DFT results

According to PBE, Hg4SSeTe2 (Pmm2) has a V/N of 26 Å3/atom.

According to WC, ordered VGe0.5Sn0.5 (P3m1) has a DOS within ~0.2 eV of E_F of 1.157 states/eV per atom and a mean Fermi speed of 2.980 10⁵ m/s.

At the LDA level, a sheet of MoSeTe (+1.2% biaxial strain in its plane) shows a directionally averaged hole effective mass (harmonic mean) of 0.609 m0.

According to MACE-MPA-0+D3(BJ) (machine-learned potential), Cd1 S2 Se1 Zn2 (P3m1) (+2.4% equibiaxial strain in (0001)) has a V/N of 23 Å3/atom.